Calculated properties

When cubic VNpBa₂O₆ (space group Fm3̄m) is calculated with DFT-r2SCAN, the me* (DOS) is 6.6 m₀, the effective conduction band density of states (300 K) is 4.2e+20 cm⁻³, the energy difference from the first conduction band to the next with the same spin is 0.00 eV, the exchange splitting between the conduction band minima of the two spin channels is 0.22 eV, the effective hole mass is 5.6 m₀ and the density of states effective mass of holes is 6.4 m₀.
When LiMgPdSn-type GaCoFeCr is calculated with DFT-r2SCAN, the interband contribution to ε2 at 3 eV is 15 and the interband contribution to ε2 at 5 eV is 7.5.
We ran r²SCAN+SOC on CuScSnS3 (space group Cmc21) and found that its spin splitting ΔEVB is 0.00 meV, its valence-band spin-splitting strength αv is 0.07 eV Å and its spin splitting ΔCB is 0.00 meV.
We ran DFT-r2SCAN on monoclinic Ga₂₀Pd₁₁U₄ (space group C2/m) and found that its DOS(EF) (with SOC) is 0.42 per eV per atom.
We ran DFT-r2SCAN on orthorhombic Ta₅Ti₅P₆ (space group Amm2) and found that its 3d-projected electron count per Ti site in the occupied bands is 3.1, its DOS-weighted average of E − EF over occupied Ti 3d states is -2.27 eV, its 5d-projected electron count per Ta site in the occupied bands is 4.2, its DOS-weighted average of E − EF over occupied Ta 5d states is -2.82 eV, its 3p-projected electron count per P site in the occupied bands is 3.6 and its DOS-weighted average of E − EF over occupied P 3p states is -5.10 eV.
We ran DFT-r2SCAN on trigonal RuCaF₆ (space group P312) and found that its me* (DOS) is 37 m₀, its effective conduction band density of states (300 K) is 5.6e+21 cm⁻³, its energy difference from the first conduction band to the next with the same spin is 0.01 eV, its density of states effective mass of holes is 26 m₀, its VB effective density of states at room temperature is 3.2e+21 cm⁻³ and its spacing between the uppermost valence band and the next one of like spin is 0.02 eV.
We ran DFT-HSE06 on rhombohedral ZnCaPI (space group R3̄m) and found that its computed bandgap is 1.95 eV.
When trigonal MoPuPaO₆ (space group P3̄1c) is calculated with DFT-r2SCAN, the Mo–O nearest-neighbor distance is 2.07 Å, the Pa–O nearest-neighbor distance is 2.19 Å and the Pu–O nearest-neighbor distance is 2.31 Å.
When tetragonal AlAgCa₂ (space group P4/mmm) is calculated with DFT-r2SCAN, the ε′(633 nm) is -6.6 and the imaginary part of the dielectric function at 633 nm is 7.7.
We ran DFT-r2SCAN on rhombohedral Ga₂CuMgSc₄ (space group R3̄m) and found that its mean Sc Bader volume is 12.8 Å^3, its mean Mg Bader volume is 8.7 Å^3, its mean Cu Bader volume is 23.9 Å^3 and its mean Ga Bader volume is 34.0 Å^3.
We ran DFT-r2SCAN on hexagonal Y₂La₇ (space group P6̄2m) and found that its V/N is 37.1 A^3/atom.
We ran DFT-r2SCAN on AlB2-type TbB₂ and found that its mean Tb Bader volume is 14.8 Å^3 and its mean B Bader volume is 11.0 Å^3.